Computed values

OH-terminated α-cristobalite SiO2(101), 4.9 single SiOH/nm², reaction O-SiMe2Cl* + O3 → O-SiMeCl(OOOMe)* (oxidant's insertion; following O-H* + SiMe2Cl2 → O-SiMe2Cl* + HCl; the grafted Si is bonded to one O of the surface), 1.63 nm² cell | r2SCAN+rVV10 | Bader charge of the reacting Si atom at the transition state 3.03 e | Bader charge of the reacting C atom at the transition state -0.44 e